Calculated properties

Pt2S3Se5Sn2 (P3m1), indium substituting for platinum (next to 6 Se), 1 out of 6 by HSE06 -> density of states within about 0.4 eV of the Fermi level 0.135 states/eV per atom